First-principles data

Compound	Symmetry	Theory	Result
YCu2AlSi	I4mm	r2SCAN	imaginary dielectric function ε_2 (interband only) at 0.5 eV 17; imaginary dielectric function ε_2 (interband only) at 0.75 eV 16; imaginary dielectric function ε_2 (interband only) at 1 eV 23; imaginary dielectric function ε_2 (interband only) at 1.25 eV 16; imaginary dielectric function ε_2 (interband only) at 1.5 eV 15; imaginary dielectric function ε_2 (interband only) at 2 eV 12
La2CuAu3Ge4	P-4m2, #115	r2SCAN	imaginary dielectric function ε_2 (interband only) at 3 eV 13; imaginary dielectric function ε_2 (interband only) at 5 eV 7.2